DFT results

MACE-MPA-0 (machine-learned potential) run on Y₂C₃N₆ in C2/m finished: formation energy from the elements = -0.9 eV atom⁻¹
PET-OMAD-S (machine-learned potential) run on Sn₂CdPb₂SeTe₄ in Amm2 finished: formation energy from the elements = -0.3 eV atom⁻¹